{"compound": "aluminium nitride (AlN)", "system": "O_N-Sc_Al pair, charge 0, spin 1/2, about C1 symmetry, nucleus: Al with 4 N at 1.87 to 1.91 Å, 3.0 Å from the atom with the most spin", "method": "PBEsol on HSE06 geometries", "remark": "the isotropic part lacks core polarization", "isotropic ²⁷Al HFCC [MHz]": -0.22, "²⁷Al anisotropic hyperfine constant b (A∥ = a + 2b) [MHz]": 3.46}
{"compound": "α-aluminum(III) oxide", "system": "C_O-Mg_Al pair, charge 0, spin 1/2, about C1 symmetry, nucleus: Al with 5 O at 1.85 to 1.98 Å and 1 C at 2.05 Å, 2.05 Å from the atom with the most spin", "method": "HSE06", "remark": "the isotropic part lacks core polarization", "isotropic ²⁷Al HFCC [MHz]": 48.7, "²⁷Al anisotropic hyperfine constant b (A∥ = a + 2b) [MHz]": 7.32}